Simulation summary

compound & symmetry & case & functional & remark & result \\
\hline
tetragonal copper dialuminide & I4/mcm, tetragonal & Au impurity, rich limits set by the pure elements or spontaneous vacancies, ignoring other compounds & r²SCAN & this method missed its lab check; this route is in doubt & equilibrium activation energy of diffusion by Al vacancies, from its most stable site (Cu-rich) 1.38 eV; equilibrium activation energy of diffusion by Al vacancies, from its most stable site (Al-rich) 2.23 eV \\
cubic nickel monoaluminide & Pm$\bar{3}$m, cubic & Mn impurity, rich limits set by the pure elements or spontaneous vacancies, ignoring other compounds & optB86b-vdW on r2SCAN geometries & the same calculation in r2SCAN missed its lab check & equilibrium activation energy of diffusion by Al vacancies, from its most stable site (Ni-rich) 2.90 eV; equilibrium activation energy of diffusion by Al vacancies, from its most stable site (Al-rich) 4.72 eV \\
tetragonal titanium trialuminide & I4/mmm, tetragonal & Sn impurity, rich limits set by the pure elements or spontaneous vacancies, ignoring other compounds & PBEsol on r2SCAN geometries & the same calculation in r2SCAN missed its lab check; this route is in doubt & equilibrium activation energy of diffusion by Al vacancies, from its most stable site (Ti-rich) 2.57 eV; equilibrium activation energy of diffusion by Al vacancies, from its most stable site (Al-rich) 3.11 eV \\